First-principles data

Task: estimate the r2SCAN+U+rVV10 result for Fe3OCl6 (Amm2, orthorhombic).
Answer: density 2.81 g/cm^3

Task: estimate the r2SCAN+U result for NiFe2O4 (C2/m, monoclinic).
Answer: density 5.35 g/cm^3
Experimentally, NiFe2O4 (spinel, Fd-3m) has a density of 5.38 g/cm³ (X-ray density).

Task: estimate the r2SCAN result for Na2LiGa (Fm-3m, cubic).
Answer: density 2.11 g/cm^3, formation energy ΔEcp relative to the most competing phases 220 meV per atom, E_coh 1.61 eV per atom and DOS(EF) 0.52 per eV per atom

Task: estimate the r2SCAN+rVV10 result for Cd2ICl (P3m1, trigonal).
Answer: density 5.03 g/cm^3, formation energy ΔEcp relative to the most competing phases 97 meV per atom and E_coh 2.06 eV per atom